Simulation summary

We ran LAK on r2SCAN geometries on an O atom (bonded to 2 In and 1 Ga at 1.87 to 2.18 Å) in a-In–Ga–Zn–O with cation ratio In:Ga:Zn = 1:4:1 (pristine structure from quench run 6) (remark: such values missed their lab check; a learned potential made the glass) and found that its ¹⁷O C_Q is 5.03 MHz. We ran LAK on r2SCAN geometries on an O atom (of a hydroxyl; neighbours Zn at 1.97 Å (which has 4 O), Zn at 1.98 Å (4 O), Zn at 2.46 Å (5 O); H at 0.971 Å; 0.97 Å from the defect) at interstitial H (charge +1; as a hydroxyl; nearest metals Zn at 2.3 Å, Zn at 2.3 Å, Zn at 2.5 Å, Zn at 2.6 Å and Zn at 2.6 Å) in amorphous Ga-Zn oxide (Ga:Zn = 1:5) (remark: such values missed their lab check; a learned potential made the glass) and found that its ¹⁷O C_Q is -6.24 MHz and its asymmetry parameter of the nuclear quadrupole interaction is 0.72.